When Hf₂Au₃Li in P4mm, no. 99 is calculated with HSE, the calculated band gap is 0.00 eV.

When Sr₂OI₂ in Ibam, no. 72 is calculated with vdW-DF-cx, the calculated band gap is 3.34 eV.